Computed values

gaseous GaH3(AsH3) (name: (arsine)trihydridogallium) was studied in ωB97X-D3(BJ), where its Ga(center)–H(ligand) distance equals 1.573 Å, its distance between the gallium and arsenic atoms equals 2.606 Å, its As-Ga-H bond angle equals 97 deg and its bond angle ∠(H–Ga–H) equals 119 deg.
Within ωB97X-D3(BJ), gaseous GaH2(NEtMe)⁻ (doublet, anion of: (ethylmethylamido)dihydridogallium) (remark: the ion is at best metastable) is found to have a Ga(center)–H(ligand) distance of 1.618 Å, a distance between the gallium and nitrogen atoms of 1.933 Å, a bond angle ∠(H–Ga–H) of 115 deg, a smallest angle between Ga–H and Ga–N bonds at the same Ga atom of 107 deg and a ∠(H–Ga–N)_max of 108 deg.
Within ωB97X-D3(BJ), gaseous GaH⁻ (doublet, anion of: gallium monohydride) (remark: more diffuse functions might bind the anion more) is found to have a distance between the gallium and hydrogen atoms of 1.710 Å.
Within PBE0-D3(BJ), gaseous [GaH]2 is found to have a distance from the central Ga to the ligand H atom of 1.865 Å, an intrinsic atomic orbital (IAO) charge of the central Ga atom of 0.17 e, a Bader partial charge on the Ga centre of 0.50 e and a separation of the two central atoms of 3.014 Å.
gaseous GaH2(NEt2) (name: (diethylamido)dihydridogallium) was studied in ωB97X-D3(BJ), where its Ga(center)–H(ligand) distance equals 1.563 Å, its distance between the gallium and nitrogen atoms equals 1.817 Å, its bond angle ∠(H–Ga–H) equals 126 deg and its H-Ga-N bond angle equals 117 deg.
gaseous GaHMe⁺ (singlet, cation of: hydrido(methyl)gallium) was studied in ωB97X-D3(BJ), where its Ga(center)–H(ligand) distance equals 1.524 Å, its distance between the gallium and carbon atoms equals 1.900 Å and its C-Ga-H bond angle equals 180 deg.
Within ωB97X-D3(BJ), gaseous GaH2Ph⁻ (doublet, anion of: dihydrido(phenyl)gallium) is found to have a Ga(center)–H(ligand) distance of 1.612 Å, a Ga(center)–C(ligand) distance of 2.011 Å, a C-Ga-H bond angle of 111 deg and a bond angle ∠(H–Ga–H) of 115 deg.
gaseous GaHMe2⁻ (doublet, anion of: hydridodimethylgallium) was studied in ωB97X-D3(BJ) (remark: the ion is at best metastable), where its Ga(center)–H(ligand) distance equals 1.630 Å, its Ga(center)–C(ligand) distance equals 2.039 Å, its bond angle ∠(C–Ga–C) equals 110 deg and its C-Ga-H bond angle equals 111 deg.